Computed values

Nb$_2$AsP in Cm, monoclinic / PET-MAD-S 1.6 (machine-learned potential) / E$_f$ -0.95 eV atom⁻¹
Ca5Mg4Y in P4/mmm, neutral Y vacancy, 40-atom cell / PBEsol / DOS within ~0.4 eV of E$_F$ 1.046 states/eV per atom